First-principles data

At the RPBE//rev-vdW-DF2 level, the surface dissociation step Hf(NH3)Br3* + * → Hf(NH2)Br3* + H* on Hf/N-terminated HfN(100) (remark: this method puts whole depositions too far uphill) shows an energy of reaction with all species adsorbed separately of -1.56 eV.

According to rev-vdW-DF2, CH3F(a) → CH3(a) + F(a) on the Si-terminated (110) face of Mo5Si3 (remark: not checked against measurements) has an energy of reaction with all species adsorbed separately of -1.96 eV.

At the rev-vdW-DF2 level, the surface dissociation step AlH2* + * → AlH* + H* on Al/Ru-terminated RuAl(110) (remark: this method puts whole depositions too far uphill) shows an energy of reaction with all species adsorbed separately of -0.13 eV.

According to rev-vdW-DF2, the reaction HCHO* → CH2* + O* on Ru(0001) precovered with 2.9 tmm per nm² (1.02 nm² cell, tmm: trimethylenemethane) (remark: not checked against measurements) has an energy of reaction with all species adsorbed separately of -0.91 eV.

According to r2SCAN+rVV10, the reaction Al-O + H2 → Al-H + H-O of one molecule with one Al-O bond in HfAl2O5 in non-crystalline form (lowest value found among bonds of this type) (remark: this method missed its lab check on reaction energies; a learned potential made the glass; the search is unsure in glasses with a metal; the attacked bond doesn't fully break) has an energy of the product minus that of the free molecule plus the empty glass of 0.62 eV.

At the optB88-vdW//rev-vdW-DF2 level, HCOOH* dissociating into COOH* and H* on Mo (110) precovered with 1.1 methylbenzene per square nanometre (surface cell area 1.75 nm²) (remark: not checked against measurements) shows an energy of reaction with all species adsorbed separately of -0.40 eV.

According to r2SCAN+rVV10//rev-vdW-DF2, the reaction Me-amd* → CH3CNCH3* + CH3N* on Sc/Si-terminated ScSi(010) (axes c < a < b) (Me-amd: N,N'-dimethylacetamidinate) (remark: not checked against measurements) has an energy of reaction with all species adsorbed separately of 0.86 eV.

At the RPBE//rev-vdW-DF2 level, H2* dissociation to 2 H* on Al3Sc(111) (Al/Sc termination, 8.6 Cl/nm² precoverage) (surface cell area 1.16 nm²) (remark: not checked against measurements) shows an energy of reaction with all species adsorbed separately of -0.26 eV.

At the rev-vdW-DF2 level, the reaction iPr-amd* → CH3CH(CH3)NC(CH2)NCH(CH3)CH3* + H* on Al/Cu-terminated η2-CuAl(001) (axes b < c < a) (iPr-amd: N,N'-diisopropylacetamidinate) (remark: not checked against measurements) shows an energy of reaction with all species adsorbed separately of 0.36 eV.

According to RPBE//r2SCAN+rVV10, the reaction Ga(CH3)3(g) → Ga(CH3)2* + CH3* (dissociative adsorption) at the two atoms of one dimer (bare Ge and bare Ge) on otherwise Cl-covered Ge(001)-2×1 (2.56 nm² cell) (remark: not checked against measurements) has a reaction energy from separated reactants to product of -1.26 eV.

At the r2SCAN+rVV10//rev-vdW-DF2 level, the reaction CCCHO* → CHCC* + O* on Ir(100) (remark: not checked against measurements) shows an energy of reaction with all species adsorbed separately of 0.40 eV.

According to r2SCAN+rVV10//rev-vdW-DF2, the reaction ZrCpCl3* + H* → ZrCpCl2* + HCl* on Si-terminated ZrSi2(021) (axes c < a < b) (remark: this method puts whole depositions too far uphill) has an energy of reaction with all species adsorbed separately of 1.06 eV.

At the optB88-vdW//rev-vdW-DF2 level, the reaction SiH2Cl2* → SiH2Cl* + Cl* on Si-terminated MnP-type RhSi(011) (axes b < a < c) precovered with 12.6 Si per nm² (1.58 nm² cell) (remark: not checked against measurements; the surface itself rearranges; the search may have missed a lower arrangement of the layer) shows an energy of reaction with all species adsorbed separately of -0.84 eV.

According to rev-vdW-DF2 on r2SCAN+rVV10 geometries, the reaction Ge-Se + HBr → Ge-Br + H-Se of one molecule with one Ge-Se bond in GeSe2 in non-crystalline form (single 2.5 Å bond picked for low TS energy, attacked Ge 3-fold coordinated by Se, leaving Se 2-fold coordinated by Ge, bond angle at that Se 93°) (remark: the same calculation in r2SCAN+rVV10 missed its lab check on reaction energies; a learned potential made the glass) has an energy of the product minus that of the free molecule plus the empty glass of -0.26 eV.

At the RPBE//rev-vdW-DF2 level, the reaction CCHCHCHC* → CHCHCHC* + C* on Al/Cu-terminated θ-CuAl2(101) (remark: not checked against measurements; the surface itself rearranges) shows an energy of reaction with all species adsorbed separately of 0.55 eV.

At the RPBE//r2SCAN+rVV10 level, the reaction O-H* + ZrCp(NMe2)3 → O-Zr(C5H5)(NMe2)2* + HNMe2 (first ligand exchange) on α-Al2O3(0001) after chlorination, bearing 5.1 terminal Cl and 5.1 bridging OH per nm² (1.37 nm² surface cell) (remark: not checked against measurements) shows a reaction energy excluding product desorption (separated reactants to adsorbed products) of 4.20 eV.

According to r2SCAN+rVV10//rev-vdW-DF2, the decomposition of adsorbed Ta(CH3O)(NH3) to adsorbed Ta(CH3O)(NH2) and adsorbed H on the nitrogen-terminated (10-11) face of ε-TaN (remark: this method puts whole depositions too far uphill) has an energy of reaction with all species adsorbed separately of -1.64 eV.

At the RPBE//r2SCAN+rVV10 level, the etch step *Ti + *Br → TiBr(g) (the Ti is an adatom, and takes Br from the terrace) on Ti(0001) with 0.8 Br per nm² on its terrace (1.19 nm² cell) (remark: not checked against measurements; its electronic state is in doubt; r2SCAN+rVV10's magnetism here may be an artefact; the open-shell product is less sure) shows a net reaction energy after product desorption of 3.99 eV and an E_des(product) of 3.99 eV.

According to optB88-vdW//rev-vdW-DF2, the reaction Ni(tmeda)Cl2* → Ni(tmeda)Cl* + Cl* on Al-terminated NiAl(100) (tmeda: tetramethylethylenediamine) (remark: this method puts whole depositions too far uphill) has an energy of reaction with all species adsorbed separately of -0.30 eV.

According to optB88-vdW//rev-vdW-DF2, the decomposition of surface-bound Ir(CH2CHCH2) to surface-bound Ir(CH2CHCH) and H on Si-terminated IrSi(011) (b < a < c) bearing an Si precoverage of 15.3 per nm² (surface cell area 1.57 nm²) (remark: this method puts whole depositions too far uphill; the surface itself rearranges; an adsorbed state may be short-lived; the layer is metastable) has an energy of reaction with all species adsorbed separately of 0.11 eV.

According to r2SCAN+rVV10//rev-vdW-DF2, the reaction Ni(CH3N(CH3)CH2C(CH3)O)(dmap)* → Ni(dmap)* + CH3N(CH3)CH2C(CH3)O* on Ni(111) (dmap: 1-dimethylamino-2-propoxide) (remark: this method puts whole depositions too far uphill) has an energy of reaction with all species adsorbed separately of 0.05 eV.

According to RPBE//rev-vdW-DF2, the reaction SiH3CH3* → CH3* + SiH3* on Ni/Si-terminated NiSi(111) precovered with 1.9 dmap per nm² (1.54 nm² cell, dmap: 1-dimethylamino-2-propoxide) (remark: not checked against measurements; an adsorbed state may be short-lived; the layer has a lower arrangement that the search missed) has an energy of reaction with all species adsorbed separately of -1.17 eV.

At the r2SCAN on r2SCAN+rVV10 geometries level, the reaction In-O + HBr → In-Br + H-O of one molecule with one In-O bond in In2O3 in non-crystalline form (lowest value found among bonds of this type) (remark: the same calculation in r2SCAN+rVV10 missed its lab check on reaction energies; a learned potential made the glass; the search is unsure in glasses with a metal; the attacked bond doesn't fully break) shows an energy of the product minus that of the free molecule plus the empty glass of 0.07 eV.

According to r2SCAN+rVV10//rev-vdW-DF2, the reaction Ti(N(CH3)2)* + H* → Ti* + HN(CH3)2* on Si/Ti-terminated Ti5Si3(0001) (remark: this method puts whole depositions too far uphill; run without spin, with rev-vdW-DF2's change with spin added; the program warned about an electronic state) has an energy of reaction with all species adsorbed separately of 1.66 eV.

According to RPBE//rev-vdW-DF2, SiH3CH3(ads) → SiH2CH3(ads) + H(ads) on TaSi2(10-12) (Si termination, Br precoverage 7.9 nm⁻²) (surface cell area 1.53 nm²) (remark: not checked against measurements; the surface itself rearranges; an adsorbed state may be short-lived; the layer rearranges into a higher form than its reference, and a lower one may exist; the layer has a lower arrangement that the search missed; may include a further rebuilding of the surface) has an energy of reaction with all species adsorbed separately of 1.04 eV.

At the RPBE//r2SCAN+rVV10 level, the reaction AlMe2* → AlMe* + Me* (further dissociation; following AlMe3 → AlMe2* + Me*; the grafted Al is bonded to two O of the surface) on m-HfO2(-111) surface, adsorbate-free (1.31 nm² supercell) (remark: not checked against measurements) shows an E_rxn of 1.03 eV and a reaction energy (to the product, at the best site found) of 0.93 eV.

At the r2SCAN+rVV10//rev-vdW-DF2 level, the reaction Ni(tmeda)Cl* + AlH(CH3)2Cl* → NiH(tmeda)Cl* + Al(CH3)2Cl* on Al-terminated Ni2Al3(10-11) (tmeda: tetramethylethylenediamine) (remark: this method puts whole depositions too far uphill) shows an energy of reaction with all species adsorbed separately of -0.10 eV.

According to optB88-vdW//rev-vdW-DF2, the decomposition of adsorbed SiH3Br to adsorbed SiH2Br and adsorbed H on silicon-terminated HfSi(210) (indexed with b < c < a) (remark: not checked against measurements) has an energy of reaction with all species adsorbed separately of 0.02 eV.

At the optB88-vdW//rev-vdW-DF2 level, the reaction C2* → 2 C* on Al/Co-terminated CoAl(110) precovered with 6.6 AlCl per nm² (surface cell area 0.91 nm²) (remark: not checked against measurements) shows an energy of reaction with all species adsorbed separately of 0.01 eV.

At the RPBE//r2SCAN+rVV10 level, the etch step *NbF + *F → NbF2(g) (the Nb is an adatom, and takes F from the terrace) on (110) surface of niobium carrying 3.3 F per nm² on the terrace (1.23 nm² surface cell) (remark: not checked against measurements) shows a ΔE to the adsorbed final state, prior to desorption of -0.49 eV.

At the rev-vdW-DF2 on r2SCAN+rVV10 geometries level, the reaction C=C + HBr → C(Br)-CH of one molecule with one C=C bond in hydrogenated amorphous carbon (a-C:H, 36 at.% H, C96H54 cell) (at one 1.34 Å bond picked as typical, with the attacked C bonded to 1 H and 2 C, and the double bond's other C to 3 C at angles of 114° and 123° to the bond) (remark: the same calculation in r2SCAN+rVV10 missed its lab check on reaction energies; the glass is a bond-switching model) shows an energy of the product minus that of the free molecule plus the empty glass of 1.34 eV.

At the RPBE//r2SCAN+rVV10 level, the reaction O-H* + Zr(MeCp)2Me(OMe) → O-Zr(MeCp)2(OMe)* + CH4 (first ligand exchange) on hydroxylated monoclinic-phase ZrO2(-111) at 4.5 bridging OH per nm² (1.33 nm² supercell) (remark: not checked against measurements) shows a ΔE_rxn (separated reactants → separated products) of -0.67 eV, a ΔE_rxn (separated reactants → separated products, best site found) of -0.99 eV, an energy change on going from infinitely separated reactants to surface-bound products, before any desorb of -0.45 eV and a ΔE_des (gaseous product) of -0.23 eV.